## Rh₃LaB (Pm3̄m, No. 221)
PBEsol results
DOS within ~0.4 eV of E_F: 0.579 states/eV per atom

## Ti₂HfC (Cmmm, No. 65), (100) face, 9.2 Å film
r²SCAN+SOC results
calculated band gap: 0.00 eV

## RuSr₂LiO₆ (P2₁/c, No. 14)
PBEsol results
DOS within ~0.4 eV of E_F: 0.476 states/eV per atom
spin polarization around the Fermi energy: 11.95 %
highest spin magnetic moment among all atomic sites: 0.193 μB

## SrMgPd (Pnma), (100) surface, 11.3 Å film
mBEEF results
workfunction: 3.71 eV

## CuRh₅ (P4/mmm, No. 123), (110) face, 3.8 Å film
PBEsol results
surface energy: 2.71 J/m²

## TiGeTe₆ (C2/m, No. 12), ultrathin sheet, 1 layer
rVV10 results
electron effective mass: 0.14 m₀

## Ni₃Ge (I4/mmm, No. 139), (100) face, 5.4 Å film
r2SCAN results
DOS within ~0.2 eV of E_F: 1.135 states/eV per atom

## Ti8FeCo3In4 (P1)
HSE03 results
remark: doubtful: it includes the strain energy of another functional's geometry
ΔE_mix vs. C2/m Ti₂CoIn and C2/m Ti₂FeIn: 8.215 meV/atom

## ReVWMoTe₈ (Cm, No. 8)
OFR2 results
calculated band gap: 0.48 eV

## VTi₃Zr₂C₆ (P4/mmm, No. 123), Hf_Zr defect, 1 in 8
HSE06 results
energy of substitution: -0.23 eV

## Zn₇S₅Te₂ (P1, No. 1), P_S defect (site 3 of 5), 1 in 10
PET-OMAD-S+D3(BJ) (machine-learned potential) results
energy of substitution: 1.93 eV

## Ga₂Pd₃Ba₃SiGe₆ (Fmm2, No. 42)
r2SCAN results
formation energy: -0.59 eV atom⁻¹

## InAg₃ (C2/m, No. 12), Cd_In defect, 1 in 8
r²SCAN+SOC results
remark: doubtful: it includes the strain energy of another functional's geometry
energy of substitution: -0.04 eV

## Cd₂K₂STe₂ (C2/m, No. 12)
SevenNet-l3i5 (machine-learned potential) results
bulk modulus: 16 GPa

## CoPt3 (Pm-3m), Na substituting for Pt, 1 in 24
PBEsol results
a-axis lattice constant: 3.833 Å
avg. dopant–NN distance (12 neighbors): 2.726 Å
relative change in volume per atom: 0.203 %

## ZrSnS3Se (Cm)
rev-vdW-DF2 results
mean atomic volume: 24.0 Å^3/atom

## CoNiCuSi (F-43m), Mn substituting for Co, 1 in 8
PET-OMat-S (machine-learned potential) results
energy of substitution: 0.35 eV

## Pd₃Ir₂ (R3̄m, No. 166)
PBEsol results
DOS within ~0.2 eV of E_F: 1.273 states/eV per atom
Voigt–Reuss–Hill shear modulus: 111.8 GPa
Hill-averaged Young's modulus: 293.9 GPa
elastic tensor component C11: 460.9 GPa
elastic tensor component C12: 195.9 GPa
elastic tensor component C13: 157.6 GPa

## B2 RuTi (Pm3̄m, No. 221), Cd_Ti defect, 1 in 16
SevenNet-0 (machine-learned potential) results
energy of substitution: 1.79 eV

## Ag3Sn4 (C2/m), (001) surface, 5.5 Å film
r²SCAN+SOC results
remark: doubtful: it includes the strain energy of another functional's geometry
surface energy: 0.54 J/m²

## Y₆Sb₅Se (C2/m, No. 12)
LDA results
DOS within ~0.4 eV of E_F: 0.234 states/eV per atom

## MnMoV₂, thin (110)-oriented layer, about 8 Å thick, with Hf for the outermost Mn
HSEsol results
workfunction: 4.64 eV

## Sc₂KRbAs₂O (I4mm, No. 107)
SevenNet-l3i5 (machine-learned potential) results
lowest zone-centre optic mode frequency (negative when imaginary): 67.80 cm⁻¹

## Ag₂CaBa₂S₄ (C2/m, No. 12), (010) face, 6.1 Å film
r2SCAN results
E_vac − E_VBM: 3.28 eV